Simulation summary

ZnGeTeO6 (P312)
functional: r2SCAN meta-GGA
magnitude of C_Q(O): 7.48 MHz
highest-frequency O NQR line: 2.12 MHz

Al₄PdRh (C2/m)
functional: r2SCAN meta-GGA
⟨V_Bader⟩(Rh): 26.6 Å3
⟨V_Bader⟩(Pd): 24.4 Å3
⟨V_Bader⟩(Al): 8.7 Å3

ZnCu₂Sc₃ (P3̄m1)
functional: r2SCAN meta-GGA
heat of formation: -0.3 eV atom⁻¹

ordered YSe₀.₂₅S₀.₇₅ (Pm3̄m)
functional: r2SCAN meta-GGA
Bader partial charge averaged over Y sites: 1.72 e
Bader partial charge averaged over Se sites: -1.70 e
Bader partial charge averaged over S sites: -1.72 e

Al₃Pd₂MnTi₃ (P6̄2m)
functional: r2SCAN meta-GGA
site-projected magnetic moment of Ti: 0.21 μB
site-projected magnetic moment of Mn: -0.35 μB
site-projected magnetic moment of Pd: 0.04 μB

LaRuRh2Ga4 (R-3m)
functional: r2SCAN meta-GGA
Bader partial charge averaged over La sites: 1.49 e
Bader partial charge averaged over Ru sites: -0.57 e
Bader partial charge averaged over Rh sites: -0.92 e
Bader partial charge averaged over Ga sites: 0.23 e

Ti2Mn2RuIrSi2 (P-4m2)
functional: r2SCAN meta-GGA
⟨V_Bader⟩(Ti): 8.5 Å3
⟨V_Bader⟩(Mn): 11.6 Å3
⟨V_Bader⟩(Ru): 17.0 Å3
⟨V_Bader⟩(Ir): 19.7 Å3
⟨V_Bader⟩(Si): 12.1 Å3

MoO3 (Cmcm)
functional: r2SCAN meta-GGA
b-axis hole effective mass: 1.6 m_e
hole effective mass along the a axis: 1.7 m_e
hole effective mass along the c axis: 1.9 m_e